Formula  Space group  Theory  Remark  Result
trigonal Ir2Ba2Li2O9  P-3m1  r2SCAN meta-GGA  -  average volume per atom 13.3 Å3/atom
monoclinic NbBr2Cl2  Cm  r2SCAN+D4  -  formation energy -1.33 eV per atom
Cu2MnCl4  I-4  r2SCAN+U  -  average volume per atom 26.0 Å3/atom
tetragonal AuBi2NdO4  P4/mmm  HSE06 hybrid DFT  4f levels left out  theoretical minimum direct band gap 1.26 eV
ThMnCuGe2  Cmme  r2SCAN meta-GGA  -  magnetic moment per atom 0.67 Bohr magnetons per atom
orthorhombic TiCoCs4O6  Amm2  r2SCAN+U  -  magnetic moment per atom 0.00 Bohr magnetons per atom
trigonal VTaBr6  P-31m  r2SCAN+rVV10  -  average volume per atom 28.4 Å3/atom
rhombohedral SnIrEu2  R3m  r2SCAN meta-GGA  -  calculated density 9.96 g/cm^3; E_hull (compound itself excluded from the hull) 207 meV/atom; energy of cohesion 4.18 eV per atom; DOS at E_F 1.40 per eV per atom
orthorhombic AgKO2  Pmmm  r2SCAN meta-GGA  -  calculated density 4.74 g/cm^3; E_hull (compound itself excluded from the hull) -46 meV/atom; energy of cohesion 3.13 eV per atom
tetragonal AuRbO  I4/mmm  r2SCAN meta-GGA  -  compression modulus 31 GPa
trigonal ThInSe3  P-3m1  HSE06 hybrid DFT  -  theoretical minimum direct band gap 1.23 eV
tetragonal Pd2SrGe2  I4/mmm  r2SCAN meta-GGA  -  calculated density 7.44 g/cm^3; E_hull (compound itself excluded from the hull) -35 meV/atom; energy of cohesion 4.28 eV per atom; DOS at E_F 0.53 per eV per atom
tetragonal Zn3MgTe4  P-4m2  r2SCAN meta-GGA  -  calculated density 5.09 g/cm^3; E_hull (compound itself excluded from the hull) 12 meV/atom; energy of cohesion 2.58 eV per atom
monoclinic Bi3O4Cl  C2/c  DFT (PBE)  -  calculated density 7.57 g/cm^3; energy of cohesion 3.92 eV per atom
monoclinic PrLi5O4  C2/m  r2SCAN meta-GGA  -  formation energy -2.29 eV per atom
hexagonal Fe6Li3Ge4  P6/mmm  r2SCAN meta-GGA  -  calculated density 5.90 g/cm^3; E_hull (compound itself excluded from the hull) 110 meV/atom; energy of cohesion 3.78 eV per atom; DOS at E_F 0.23 per eV per atom
tetragonal VLaSrO4  I4mm  r2SCAN+U  -  maximum local magnetic moment 1.42 μ_B; μ_0M_s 0.00 T; energy gain of the FM state over the most stable alternative spin configuration -66 meV per magnetic atom
tetragonal FeAsO4  I-4  r2SCAN+U  -  compression modulus 17 GPa
hexagonal LaSeCl  P6_3/mmc  HSEsol  -  theoretical band gap 2.34 eV
rhombohedral ScCsSe2  R-3m  HSE06 hybrid DFT  -  theoretical band gap 2.16 eV
Ba2C2O  P-3m1  HSE06 hybrid DFT  -  theoretical minimum direct band gap 4.43 eV
cubic Ru2MnV  Fm-3m  r2SCAN meta-GGA  -  maximum local magnetic moment 3.56 μ_B; μ_0M_s 0.88 T; modulus of the electron spin polarization P(E_F) 84 %; energy gain of the FM state over the most stable alternative spin configuration 20 meV per magnetic atom
tetragonal KN3  P4/mmm  HSE06 hybrid DFT  -  theoretical minimum direct band gap 4.87 eV
orthorhombic Nb2TiCrO8  Imm2  r2SCAN+rVV10  -  formation energy -2.93 eV per atom